DFT results

AlNiNO (P4/nmm) by GGA-PBEsol → elastic constant C33 210.3 GPa, elastic constant C44 27.04 GPa, Poisson's ratio from the Hill-averaged bulk and shear moduli 0.365, polycrystalline P-wave velocity 7.662 km/s, transverse elastic wave velocity in the polycrystal 3.529 km/s, Debye temperature from elastic constants 542.0 K
AlCuIrRu(110) slab (P4mm), film thickness 4.0 Å by r2SCAN+D3(BJ) → surface energy 2.60 J/m²
Pd4Te5S3 (P3m1), neutral Te_{S} center (site 3 of 3), vs. pure elements, 36 atoms/cell by rVV10 → defect formation enthalpy ΔHf -0.26 eV
ZnPt2Ge2(0001) slab (P-3m1), film thickness 10.3 Å by HSE (remark: doubtful) → work function 4.71 eV
SnGaCo (F-43m), Zn_{Ga} center, 1 in every 8 substituted by rev-vdW-DF2 (remark: doubtful: it includes the strain energy of another functional's geometry) → substitutional energy 0.22 eV
HgMgO2 (R-3m), Ag_{Hg} center, 1 in every 13 substituted by r²SCAN → cell parameter a 3.188 Å, unit-cell edge length c 18.07 Å, mean distance between the dopant and its 2 nearest neighbours 1.976 Å, relative change in mean atomic volume -0.570 %
NbMo2VSe8 (P-6m2), P_{Se} center (site 4 of 4), 1 in every 24 substituted by r2SCAN+D3(BJ) → highest spin magnetic moment among all atomic sites 1.133 μ_B
ScZrTaO6 (P42nm), (100) surface, 7.2 Å film by HSE → surface energy 1.20 J/m²